DFT results

Formula  Space group  Method  Remark  Energy relative to the R3m structure [meV/atom]
Mg2STe  I-42d  LDA  doubtful: it includes the strain energy of another functional's geometry  -40.24
CuAu-I Ga₀.₅Al₀.₅As  -  PBEsol  -  1.54
AlTe  Fm3̄m, #225  HSE06+D3(BJ)  doubtful: it includes the strain energy of another functional's geometry  129.0
GeC  P42/mnm  PBEsol+SOC  doubtful: it includes the strain energy of another functional's geometry  103.3
MgZnS2  P-4m2  LDA  -  -4.66
AlSe  P6₃/mmc, #194  PET-OMAD-S (machine-learned potential)  doubtful: it includes the strain energy of another functional's geometry  314.3
Mo2GaC  P-6m2  AM05  doubtful: it includes the strain energy of another functional's geometry  66.57
V₂GaC  R3̄m, #166  OFR2  doubtful: it includes the strain energy of another functional's geometry  59.54